DFT results

(10-11) Sn7In2 surface in P-31m, 8.5 Å thin film by HSE12s+SOC → work function 3.99 eV
(100) Al5PAsSb3 surface in Imm2, 8.4 Å thin film by PBEsol → surface energy 0.67 J/m²
AlCoMn2 in F-43m, substitutional palladium impurity at the aluminum site, on 1 of 8 sublattice sites by r²SCAN (remark: doubtful: the run may have ended in a false, metastable or unconverged electronic or spin state) → lattice constant a 5.889 Å, mean distance from the doped site to its 8 nearest neighbours 2.583 Å, change in volume per atom -0.900 %
SnLa4SbSe2 in P2/m, neutral antimony vacancy, periodic cell with 32 atoms by r²SCAN → density of states within about 0.4 eV of the Fermi level 0.437 states/eV per atom